With rev-vdW-DF2, we obtain for Co_6 on the (101) surface of α-cristobalite SiO2 bearing 4.9 Cl atoms per nm² (most stable configuration found, no reaction with the surface) (remark: the same calculation in r2SCAN+rVV10 missed its lab check; an atom lies within the surface; includes the cost of raising sunken adatoms to the surface; rests on an intact structure that is metastable against reacting with the surface) a binding energy per atom against isolated adatoms (positive if bound) of 1.87 eV and an energy to detach one atom as an isolated adatom of 3.44 eV.
With GGA-PBEsol, we obtain for Ni3 cluster adsorbed on clean RuO2(110) (most stable configuration found, no reaction with the surface) (remark: the same calculation in r2SCAN+rVV10 missed its lab check; includes a change of the slab's own moment; rests on an intact structure that is metastable against reacting with the surface; the slab's magnetism may be an artefact) a binding energy per atom against isolated adatoms (positive if bound) of 0.53 eV and an energy to detach one atom as an isolated adatom of 0.90 eV.
Calculations on a supported Al_3 cluster on a single layer of MoSe2 (most stable configuration found, no reaction with the surface) with rev-vdW-DF2 (remark: the same calculation in r2SCAN+rVV10 missed its lab check) yield a binding energy per atom against isolated adatoms (positive if bound) of 0.37 eV, an energy to detach one atom as an isolated adatom of 0.73 eV, an energy per atom relative to the bulk metal of 1.61 eV and a binding energy per atom against free atoms (positive if bound) of 1.74 eV.
Calculations on a 3-atom Mo cluster on bare hexagonal La2O3(0001) (lowest form found, unreacted with the surface) with r2SCAN+rVV10 (remark: this method missed its lab check) yield a binding energy per atom against isolated adatoms (positive if bound) of 2.14 eV, an energy to detach one atom as an isolated adatom of 3.14 eV, an energy per atom relative to the bulk metal of 3.04 eV and a binding energy per atom against free atoms (positive if bound) of 2.95 eV.
With rev-vdW-DF2, we obtain for a 6-atom antimony cluster supported on hydroxylated α-Al2O3(0001) bearing 15.3 bridging OH per square nanometre (most stable configuration found, no reaction with the surface) (remark: the same calculation in r2SCAN+rVV10 missed its lab check) a binding energy per atom against isolated adatoms (positive if bound) of 1.90 eV, an energy to detach one atom as an isolated adatom of 2.40 eV, a binding energy per atom against free atoms (positive if bound) of 2.51 eV, an energy to split into adsorbed clusters of 4 and 2 atoms of 0.92 eV and an energy to split into adsorbed clusters of 3 and 3 atoms of 1.89 eV.
With RPBE, we obtain for a cluster of 3 Pd atoms on the clean (100) surface of distorted cubic TaN (most stable configuration found, no reaction with the surface) (remark: the same calculation in r2SCAN+rVV10 missed its lab check; a soft, vacancy-free slab, unlike the real crystal) a binding energy per atom against isolated adatoms (positive if bound) of 0.24 eV, an energy to detach one atom as an isolated adatom of 0.35 eV and a binding energy per atom against free atoms (positive if bound) of 2.64 eV.
Calculations on an adsorbed manganese cluster of 5 atoms on the clean W-terminated WC(0001) surface (most stable configuration found, no reaction with the surface) with RPBE (remark: the same calculation in r2SCAN+rVV10 missed its lab check) yield a binding energy per atom against isolated adatoms (positive if bound) of 0.37 eV, an energy to detach one atom as an isolated adatom of 0.63 eV, a binding energy per atom against free atoms (positive if bound) of 2.93 eV and an energy to split into adsorbed clusters of 3 and 2 atoms of 0.72 eV.
With GGA-PBEsol, we obtain for molybdenum cluster (n = 5) on a bare monoclinic-phase ZrO2(-111) substrate (most stable configuration found, no reaction with the surface) (remark: the same calculation in r2SCAN+rVV10 missed its lab check; rests on an intact structure that is metastable against reacting with the surface) a binding energy per atom against isolated adatoms (positive if bound) of 2.56 eV and an energy to detach one atom as an isolated adatom of 3.02 eV.
Calculations on a 4-atom Cu cluster adsorbed on Cl-passivated Si(100)-2×1, one Cl bonded to every dimer atom (most stable configuration found, no reaction with the surface) with HSE06+D3(BJ)//r2SCAN+rVV10 (remark: the same calculation in r2SCAN+rVV10 missed its lab check; an atom lies within the surface; includes the cost of raising sunken adatoms to the surface; rests on an intact structure that is metastable against reacting with the surface) yield a binding energy per atom against isolated adatoms (positive if bound) of 0.52 eV.
With GGA-PBEsol, we obtain for a 2-atom palladium cluster supported on monolayer PtSe2 in the 1T phase (most stable configuration found, no reaction with the surface) (remark: the same calculation in r2SCAN+rVV10 missed its lab check; rests on an intact structure that is metastable against reacting with the surface) a binding energy per atom against isolated adatoms (positive if bound) of 0.10 eV, an energy to detach one atom as an isolated adatom of 0.19 eV, an energy per atom relative to the bulk metal of 1.51 eV and a binding energy per atom against free atoms (positive if bound) of 2.94 eV.
With GGA-PBEsol, we obtain for Au_4/m-HfO2(-111) with 2.3 terminal OH/nm² and 2.3 bridging OH/nm² (most stable configuration found, no reaction with the surface) (remark: the same calculation in r2SCAN+rVV10 missed its lab check) a binding energy per atom against isolated adatoms (positive if bound) of 1.56 eV, an energy to detach one atom as an isolated adatom of 2.70 eV, an energy per atom relative to the bulk metal of 1.15 eV, a binding energy per atom against free atoms (positive if bound) of 2.58 eV and an energy to split into adsorbed clusters of 2 and 2 atoms of 0.76 eV.
Calculations on 6-atom Bi cluster on the clean buckled-dimer Ge(100)-p(2×2) surface (most stable configuration found, no reaction with the surface) with GGA-PBEsol (remark: the same calculation in r2SCAN+rVV10 missed its lab check; may include a change of the surface itself) yield a binding energy per atom against isolated adatoms (positive if bound) of 0.62 eV and an energy to detach one atom as an isolated adatom of 1.31 eV.
Calculations on a 2-atom Bi nanocluster on a bare rutile TiO2(110) support (most stable configuration found, no reaction with the surface) with GGA-PBEsol (remark: the same calculation in r2SCAN+rVV10 missed its lab check; depends on the slab's thickness) yield a binding energy per atom against isolated adatoms (positive if bound) of 0.87 eV, an energy to detach one atom as an isolated adatom of 1.74 eV and a binding energy per atom against free atoms (positive if bound) of 1.91 eV.
With r2SCAN+rVV10, we obtain for a 2-atom Sb cluster on TiN(111), with a full layer of NH in the places of the next N (lowest form found, unreacted with the surface) (remark: this method missed its lab check; the intact adatom is only metastable; an idealized termination) a binding energy per atom against isolated adatoms (positive if bound) of 1.18 eV and an energy to detach one atom as an isolated adatom of 2.35 eV.
With r2SCAN+rVV10, we obtain for a 2-atom niobium cluster supported on monolayer HfS2 in the 1T phase (most stable configuration found, no reaction with the surface) (remark: this method missed its lab check) a binding energy per atom against isolated adatoms (positive if bound) of -0.01 eV, an energy to detach one atom as an isolated adatom of -0.02 eV, an energy per atom relative to the bulk metal of 2.31 eV and a binding energy per atom against free atoms (positive if bound) of 4.45 eV.
Calculations on a 6-atom Zn cluster on bare MgO(100) (lowest form found, unreacted with the surface) with rev-vdW-DF2 (remark: the same calculation in r2SCAN+rVV10 missed its lab check; a larger cell may hold a lower, longer shape) yield a binding energy per atom against isolated adatoms (positive if bound) of 0.17 eV, an energy to detach one atom as an isolated adatom of 0.21 eV, an energy per atom relative to the bulk metal of 0.77 eV, a binding energy per atom against free atoms (positive if bound) of 0.33 eV, an energy to split into adsorbed clusters of 4 and 2 atoms of 0.34 eV and an energy to split into adsorbed clusters of 3 and 3 atoms of 0.49 eV.
Calculations on Nb5/Al(111) (most stable configuration found, no reaction with the surface) with r2SCAN+rVV10 (remark: this method missed its lab check; rests on an intact structure that is metastable against reacting with the surface) yield a binding energy per atom against isolated adatoms (positive if bound) of 1.54 eV, an energy to detach one atom as an isolated adatom of 1.86 eV, an energy per atom relative to the bulk metal of 1.57 eV, a binding energy per atom against free atoms (positive if bound) of 5.19 eV and an energy to split into adsorbed clusters of 3 and 2 atoms of 1.37 eV.
With rev-vdW-DF2, we obtain for Zn6 cluster adsorbed on clean InP(110) (most stable configuration found, no reaction with the surface) (remark: the same calculation in r2SCAN+rVV10 missed its lab check; the intact adatom is only metastable; the flat form isn't level) a binding energy per atom against isolated adatoms (positive if bound) of 0.00 eV and an energy to detach one atom as an isolated adatom of 0.13 eV.
With rev-vdW-DF2, we obtain for a 2-atom palladium cluster supported on monolayer SnS2 in the 1T phase (most stable configuration found, no reaction with the surface) (remark: the same calculation in r2SCAN+rVV10 missed its lab check; rests on an intact structure that is metastable against reacting with the surface; the flat form isn't level) a binding energy per atom against isolated adatoms (positive if bound) of -0.29 eV, an energy to detach one atom as an isolated adatom of -0.57 eV, an energy per atom relative to the bulk metal of 0.90 eV and a binding energy per atom against free atoms (positive if bound) of 3.13 eV.
Calculations on a cluster of 6 tin atoms on the molybdenum (110) surface with half a monolayer of oxygen ordered (2×1) in threefold hollow sites (most stable configuration found, no reaction with the surface) with GGA-PBEsol (remark: the same calculation in r2SCAN+rVV10 missed its lab check; a larger cell may hold a lower, longer shape; rests on an intact structure that is metastable against reacting with the surface) yield a binding energy per atom against isolated adatoms (positive if bound) of -0.01 eV, an energy to detach one atom as an isolated adatom of 0.02 eV, an energy to split into adsorbed clusters of 4 and 2 atoms of 0.27 eV and an energy to split into adsorbed clusters of 3 and 3 atoms of -0.07 eV.
Calculations on a 3-atom Ru cluster on monolayer MoTe2 (lowest form found, unreacted with the surface) with GGA-PBEsol (remark: the same calculation in r2SCAN+rVV10 missed its lab check; an atom lies within the surface; includes the cost of raising sunken adatoms to the surface; rests on an intact structure that is metastable against reacting with the surface) yield a binding energy per atom against isolated adatoms (positive if bound) of -0.65 eV and an energy to detach one atom as an isolated adatom of 0.45 eV.
With rev-vdW-DF2, we obtain for adsorbed Nb cluster of size n = 4 on an isolated MoS2 monolayer with a 1/16 fraction of S vacancies in its top S plane (most stable configuration found, no reaction with the surface) (remark: the same calculation in r2SCAN+rVV10 missed its lab check; each separated part has a vacancy of its own; rests on an intact structure that is metastable against reacting with the surface; the flat form isn't level) a binding energy per atom against isolated adatoms (positive if bound) of -0.42 eV, an energy to detach one atom as an isolated adatom of -0.06 eV and an energy to split into adsorbed clusters of 2 and 2 atoms of -0.48 eV.
With GGA-PBEsol, we obtain for Sn3 cluster adsorbed on clean ZrN(100) (most stable configuration found, no reaction with the surface) (remark: the same calculation in r2SCAN+rVV10 missed its lab check) a binding energy per atom against isolated adatoms (positive if bound) of 0.00 eV and an energy to detach one atom as an isolated adatom of -0.03 eV.
With GGA-PBEsol, we obtain for Sb5 cluster adsorbed on clean RuAl(110) (most stable configuration found, no reaction with the surface) (remark: the same calculation in r2SCAN+rVV10 missed its lab check) a binding energy per atom against isolated adatoms (positive if bound) of 0.05 eV, an energy to detach one atom as an isolated adatom of 0.08 eV, a binding energy per atom against free atoms (positive if bound) of 4.65 eV and an energy to split into adsorbed clusters of 3 and 2 atoms of 0.11 eV.